Relaxed structures from a DFT study of the gas-phase protolysis Ga(CH3)(OH)2 + H2O → Ga(OH)3 + CH4

They can include metastable forms and fragments. Learned potentials proposed many of the starting structures.

The reactants' complex (1 C, 1 Ga, 7 H and 3 O atoms, singlet), relaxed in ωB97X-D3(BJ):
12
pbc="F F F"
Ga -0.256 -0.428 0.043
C -0.443 0.865 -1.412
H 0.434 0.851 -2.078
H -0.567 1.885 -1.017
H -1.331 0.633 -2.021
O -1.031 -0.147 1.679
H -1.362 -0.959 2.077
O 0.065 -2.192 -0.152
H 0.341 -2.454 -1.035
O 1.496 0.331 1.108
H 0.923 0.367 1.902
H 1.731 1.246 0.905
